Simulation summary

formula & system & theory & result \\
\hline
tungsten silicide (WSi2) & step along [1-10] on the (110) surface, C11b structure, unreconstructed, one layer high, from the vicinal (2 2 -1) surface with terraces 15.6 Å wide, second lowest-energy edge termination in PBEsol at midway chemical potentials, whose least coordinated atom is Si with 5 neighbours, stoichiometric & DFT (PBEsol) & step relaxation energy per period (unrelaxed minus relaxed) 272 meV; total coordination deficit per step period relative to the terraces (r_cut = 3.13 Å) 4; translational period parallel to the ledge 4.53 Å; height difference between adjacent terraces 2.27 Å \\
nickel disilicide (NiSi2) & B step (close-packed, with a triangular microfacet) on the (111) surface, fluorite structure, unreconstructed, terrace ending in a whole Si-Ni-Si layer, one layer high, from the vicinal (110) surface with terraces 4.4 Å wide, second lowest-energy edge termination in PBEsol at midway chemical potentials, whose least coordinated atom is Ni with 4 neighbours, with 1 fewer Si atom per period than the crystal and its terraces would have & DFT (PBEsol) & step relaxation energy per period (unrelaxed minus relaxed) 186 meV; total coordination deficit per step period relative to the terraces (r_cut = 2.80 Å) 5.33; translational period parallel to the ledge 3.81 Å; height difference between adjacent terraces 3.11 Å \\